DFT results

AuO2 (Cmcm) was studied in vdW-DF, where its average DOS within approximately ±0.2 eV of the Fermi level equals 0.846 states/eV per atom.
Hf3TiCN3 (P4mm) (-1% biaxial strain in the (110) plane) was studied in MS2, where its average DOS within approximately ±0.2 eV of the Fermi level equals 0.305 states/eV per atom.
SbNbS4 (P3m1, #156) was studied in PBEsol, where its average DOS within approximately ±0.2 eV of the Fermi level equals 0.598 states/eV per atom.
Within r2SCAN, Ru2CaSrO6 (P4/mmm, #123) (remark: doubtful) is found to have an average DOS within approximately ±0.2 eV of the Fermi level of 0.219 states/eV per atom and a maximum site-projected spin moment of 1.109 μ_B.
VNb2Hf2N5 (I4/mmm, #139) was studied in PW91 (remark: doubtful: the cells may be in different spin or electronic states, so their differences needn't come from the stated change), where its average DOS within approximately ±0.2 eV of the Fermi level equals 0.410 states/eV per atom.
Within PBE, Cd3Pt3Ge2 (Pmm2, #25) (remark: doubtful) is found to have an average DOS within approximately ±0.2 eV of the Fermi level of 0.306 states/eV per atom.
Pt7Li (Fm-3m, #225) (+1.6% uniaxial strain along [110]) was studied in PBE, where its average DOS within approximately ±0.2 eV of the Fermi level equals 1.163 states/eV per atom, its strain energy Es equals 2.446 meV atom⁻¹ and its uniaxial stress σ (positive in tension) equals 3.130 GPa.
ordered HgTe0.6S0.4 (I4/mmm, #139) was studied in PBE, where its average DOS within approximately ±0.2 eV of the Fermi level equals 0.455 states/eV per atom.